First-principles data

crystal; space group; functional; remark; result; experiment
intermetallic Y₄CoPd₃; Pmm2, no. 25; r²SCAN; -; "plasma frequency 3.18 eV; rms Fermi velocity 3.61 ×10⁵ m/s; resistivity times mean free path 19.1 ×10⁻¹⁶ Ω m²; lowest plasma frequency 1.31 eV; highest plasma frequency 4.01 eV; resistivity times mean free path along best axis 12.4 ×10⁻¹⁶ Ω m²"; -
intermetallic Sr₂Rh₃PdSn₄; P4̄m2, no. 115; r²SCAN; -; "reflectance (450 nm) 43 %; reflectance (550 nm) 56 %; reflectance (633 nm) 61 %; reflectance (650 nm) 62 %"; -
intermetallic TiGa₂; Cmmm, no. 65; r²SCAN; -; states at the Fermi level 0.35 per eV per atom; -
Rb3SbH2; P-1; HSE06; -; calculated band gap 2.1 eV; -
C₅H₅N₃OS; P2₁/c, no. 14; r²SCAN+rVV10; -; "electron density of states mass 2.1 m_e; effective density of conduction states at 300 K 7.8e+19 per cm³; distance to the next conduction band 0.00 eV; hole mass 8.8 m_e; hole density of states mass 11 m_e; effective density of valence states at 300 K 8.7e+20 per cm³"; -
RbAg2VO4; I-42m; r²SCAN; -; calculated least direct gap 1.79 eV; -
ScNi2Cu; I4/mmm; r²SCAN; -; "nearest neighbours (Ni–Cu) 2.59 Å; nearest neighbours (Sc–Ni) 2.59 Å"; -
intermetallic Ba₆RhPdIn; P312, no. 149; r²SCAN; -; "mean Bader basin volume (Ba) 42.6 Å³; mean Bader basin volume (Rh) 45.9 Å³; mean Bader basin volume (Pd) 46.5 Å³; mean Bader basin volume (In) 87.5 Å³"; -
C₁₈H₃₂MnN₂O₈P₂; P1̄, no. 2; r²SCAN+rVV10; -; "electron mass (at 2° from [10−1]) 2.8 m_e; electron mass (at 23° from [101]) 40 m_e"; -
Y2Bi; I4/mmm; r²SCAN+rVV10; -; "wavelength (dip in reflectance) 580 nm; reflectance (dip in reflectance) 34 %"; -
Th6Mg23; Fm-3m; r²SCAN; metallic, and in good metals electrons carry most of the heat; "bulk over shear modulus 1.59; longitudinal sound speed 4.38 km/s; transverse sound speed 2.56 km/s; mean sound speed 2.84 km/s; Debye temperature 289 K; minimum lattice thermal conductivity 0.62 W/(m K)"; -
Pd12ZnBi3; P4/mmm; r²SCAN; -; mean interband ε2 from 800 to 2500 nm 45; -
intermetallic Ru₃Rh₅; Pmm2, no. 25; r²SCAN; -; "states at the Fermi level per eV per atom of its element (Ru 4d) 0.87; states at the Fermi level per eV per atom of its element (Rh 4d) 1.19"; -
CuMnZrS4; Imma; r²SCAN; -; "log moment slope with log volume 0.57; hydrostatic bulk modulus 81.5 GPa"; -
SrGdCuTe₂Se; Cmcm, no. 63; r²SCAN+rVV10 shifted to the HSE06 gap; -; "refractive index at long wavelengths 2.85; electronic permittivity 8.11; refractive index at 589 nm 3.22; birefringence at long wavelengths 0.058; birefringence at 589 nm 0.215; onset of direct absorption at 1 per μm 1.70 eV"; -
V₄CAs₂; Pbam, no. 55; r²SCAN; -; "log moment slope with log volume 8.63; hydrostatic bulk modulus 149 GPa"; -
lanthanum iridium phosphide LaIr₂P; P6₂22, no. 180; r²SCAN; -; "field gradient Vzz (La) 13.1 ×10²¹ V/m²; field gradient's asymmetry (La) 0.89; quadrupole coupling size (La) 65.1 MHz; highest NQR line (La) 12.8 MHz; field gradient Vzz (P) -3.23 ×10²¹ V/m²; field gradient's asymmetry (P) 0.25"; -
BaLaCr2O8; C2; r²SCAN+U; -; "mean Bader basin volume (Ba) 24.8 Å³; mean Bader basin volume (La) 20.5 Å³; mean Bader basin volume (Cr) 7.5 Å³; mean Bader basin volume (O) 18.2 Å³"; -
intermetallic CuAu₃; P4/mmm, no. 123; r²SCAN; -; "elastic constant (C11) 190 GPa; elastic constant (C12) 135 GPa; elastic constant (C13) 147 GPa; elastic constant (C33) 160 GPa; elastic constant (C44) 34.7 GPa; elastic constant (C66) 24.4 GPa"; -
RbAgTeCl₆; P312, no. 149; r²SCAN shifted to the HSE06 gap with spin–orbit coupling; -; "refractive index at long wavelengths 1.92; electronic permittivity 3.68; refractive index at 589 nm 2.00; birefringence at long wavelengths 0.048; birefringence at 589 nm 0.068; Abbe number 13"; -
intermetallic Sr₂NiPtIn₄; Amm2, no. 38; r²SCAN; -; "mean Bader charge (Sr) 1.35 e; mean Bader charge (Ni) -0.76 e; mean Bader charge (Pt) -1.48 e; mean Bader charge (In) -0.12 e"; -
intermetallic Y₃Ag₃Bi₄; I4̄3d, no. 220; r²SCAN+rVV10; -; "field gradient Vzz (Y) 1.57 ×10²¹ V/m²; field gradient's asymmetry (Y) 0.00; field gradient Vzz (Ag) -0.85 ×10²¹ V/m²; field gradient's asymmetry (Ag) 0.00; field gradient Vzz (Bi) -32.3 ×10²¹ V/m²; field gradient's asymmetry (Bi) 0.00"; -
Co₃GeN; Cmcm, no. 63; r²SCAN; metallic, and in good metals electrons carry most of the heat; "bulk over shear modulus 2.42; longitudinal sound speed 5.98 km/s; transverse sound speed 3.08 km/s; mean sound speed 3.45 km/s; Debye temperature 473 K; minimum lattice thermal conductivity 1.4 W/(m K)"; -
intermetallic Ti₂IrAl₃; P6₃/mmc, no. 194; r²SCAN; -; volume 15 Å³/atom; -
hexagonal VSi₂; -; r²SCAN; -; formation energy -0.5 eV/atom; formation enthalpy = -125.52 kJ/mol, or -0.43364 eV/atom (298 K)
manganese iron selenide Mn₃FeSe₆; R3, no. 146; HSE06; -; calculated gap of one spin 2.27 eV; -
sodium vanadium iodide NaVI₄; P1̄, no. 2; r²SCAN+U+rVV10; -; formation energy -0.8 eV/atom; -
HgNp(PO₄)₂; C2/m, no. 12; r²SCAN; -; "nearest neighbours (P–O) 1.53 Å; nearest neighbours (Hg–O) 2.01 Å; nearest neighbours (Np–O) 2.21 Å"; -
lithium gallium hafnium bromide LiGaHfBr₆; P3̄1c, no. 163; r²SCAN+rVV10; -; "hole mass (in the ab plane) 0.69 m_e; hole mass (along c) 0.58 m_e"; -
C₁₀H₉BrRu; P2₁/m, no. 11; r²SCAN+rVV10; -; formation energy 0.1 eV/atom; -
BaC₂O₄; P1̄, no. 2; r²SCAN; -; calculated least direct gap 3.72 eV; -
intermetallic YCu₄Au; F4̄3m, no. 216; r²SCAN; -; "permittivity at 633 nm (ε1) 6.9; permittivity at 633 nm (ε2) 13"; -